formula	space group	system	method	remark	electron affinity χ [eV]	measured
In4GaP4As	Imm2	(100) surface, 6.2 Å thin film	DFT-LDA	-	4.86	-
SnSiGe2	Pmc21	(010) surface, 21.3 Å film, hydrogen-capped	optB86b-vdW	-	4.11	-
zirconium trisulfide	P2_1/m	sheet, 1L	rev-vdW-DF2	-	5.05	-
Al2S2Se	C2/m	sheet, number of layers: 4	HSE06+D3	-	3.42	-
SrAuP	I4_1md	(100) surface, 4.3 Å thin film	r²SCAN+D3(BJ)	-	1.62	-
TlTaF6	R-3m	(11-20) surface, 11.6 Å thin film	MS1	-	3.70	-
Ca2CrN3	P-1	(100) surface, 4.7 Å film	optB86b-vdW	-	2.14	-
barium orthogermanate	I4/mmm	(001) surface, 6.5 Å thin film	DFT (PBEsol)	-	1.03	-
SrZnO2	R-3m	(11-20) surface, 3.8 Å film	DFT-LDA	-	2.75	-
tungsten difluoride dioxide	-	point defect Nb_W in a sheet, 25% Nb doping	r2SCAN meta-GGA	-	8.85	-
silver permanganate	P2_1/c	(010) surface, 12.5 Å thin film	HSE12s	-	5.79	-
SnH2F2	P2_1	sheet, number of layers: 2	HSE06+D3(BJ)	-	1.51	-
RbNaO	P4/nmm	(100) surface, 8.1 Å thin film	HSE06 hybrid DFT	-	0.96	-
nickel chloride	P6_3mc	sheet, 1L	TASK	-	5.00	-
SnHg3Se4	I-42m	(100) surface, 6.3 Å film	r2SCAN meta-GGA	-	4.05	-
HfSSe	C2/m	sheet, number of layers: 5	HSE06+D3(BJ)	-	5.00	-
ZnO2	Pa-3	(110) surface, 3.4 Å film	r2SCAN meta-GGA	-	4.30	-
MgPbF6	R-3	(11-20) surface, 13.3 Å film	r2SCAN meta-GGA	-	6.41	-
In3GaAsSb3	R3m	(11-20) surface, 11.2 Å thin film	r²SCAN+D3(BJ)	-	4.07	-
cadmium chloride	R-3m	sheet, number of layers: 3	r²SCAN+D3(BJ)	-	3.98	-
Ga2Al3As2Sb3	R3m	(11-20) surface, 8.4 Å thin film	HSE06 hybrid DFT	-	3.87	-
M'-type gadolinium tantalate	-	(010) surface, 5.5 Å thin film	DFT (PBEsol)	-	4.05	-
Ba2MgAl2As4	C2/m	(010) surface, 8.1 Å thin film	HSE12	-	2.87	-
Al2PAs	-	(110) film, approximately 8 Å thick	HSE06 hybrid DFT	-	4.16	-
N2S3Cl2	P21	sheet, 3 layers	TASK	doubtful	4.08	-
YSI	Pmmn	sheet, number of layers: 2	HSE06+D3	-	3.53	-
Ga5P3As2	C2	(100) surface, 4.4 Å film	HSE06@PBE	-	4.55	-
NaIn2I3	Immm	(001) surface, 21.5 Å thin film	r2SCAN meta-GGA	-	3.25	-
Pb3SSe2	P2_1/m	(010) surface, 4.3 Å thin film	r2SCAN meta-GGA	-	3.05	-
Bi2Te3	R3m	sheet, 2 layers	HSE06+D3	-	4.43	Bi2Te3 (R-3m): electron affinity 5.2 eV
In2HfCl2Br4	C2/m	(110) surface, 11.7 Å thin film	DFT-LDA	-	4.04	-
platinum disulfide	R-3m	sheet, number of layers: 2	HSEsol	-	4.47	-